Computed values

Calculations on monoclinic Sc₂Pd₃Au₄ in C2/m with GGA-PBEsol yield a formation enthalpy of -0.70 eV atom⁻¹.